Computed values

hybrid DFT (HSE06) run on orthorhombic Ni4PtPd3Co (Fmm2) (remark: doubtful: it includes the strain energy of another functional's geometry) finished: mixing energy relative to CoPt4Ni4 and CoPd4Ni4 in the I4/mmm structure = -4.290 meV per atom
LDA (VWN) run on orthorhombic Ni4Pt2Pd2Co (Imm2) (remark: doubtful: it includes the strain energy of another functional's geometry) finished: mixing energy relative to CoPt4Ni4 and CoPd4Ni4 in the I4/mmm structure = -5.992 meV per atom